Calculated properties

We ran PET-OMat-S (machine-learned potential) on MoW₂Al₃ (P2/m) (remark: without LO-TO splitting) and found that its top zone-centre optical mode is 366 cm^-1.

When ordered Sn₀.₅Si₀.₅S₂ (I4̄) is calculated with DFT-r2SCAN, the ρ is 2.985 g/cm³, the average nearest-neighbour interatomic distance is 2.178 Å, the length of lattice vector a is 5.760 Å, the cell parameter along the c axis is 9.224 Å and the average distance from the Sn site to its 4 nearest neighbors is 2.423 Å.

When InB₂N₃ (P3m1) is calculated with DFT-PBEsol (remark: without LO-TO splitting), the top zone-centre optical mode is 1241 cm^-1.

When Sn2Cd3Se2Te3 (R3m) is calculated with DFT-PBEsol, the electronic density of states near the Fermi level (within about 0.2 eV) is 0.184 states/eV per atom.

We ran OFR2 on InNbHf₂ (P4/mmm) and found that its volume per atom is 20.3 Å³/atom.

When ZnCu₃W₂ (P4/mmm) is calculated with MS2, the volume per atom is 12.9 Å³/atom.

We ran HISS on AgZrHf₂N (P4/mmm) and found that its volume per atom is 17.3 Å³/atom.

When Ti4STe7 (P3m1) (on the lattice of Mo4STe7) is calculated with rVV10, the calculated band gap Eg is 0.00 eV.

When ZrNbS₂Te₂ (Cm) is calculated with HSE06+D3(BJ), the enthalpy of formation is -1.11 eV per atom.

When Al₂Ga₂InAs₅ (Cm) is calculated with PET-OMat-S (machine-learned potential), the compression modulus is 60 GPa.

When Al₂NiRh (P4/mmm) is calculated with DFT-HSE06 (remark: doubtful: it includes the strain energy of another functional's geometry), the enthalpy of formation is -1.01 eV per atom.

When PtK₂Se₂ (Immm) is calculated with AM05, the calculated lowest direct bandgap is 1.523 eV.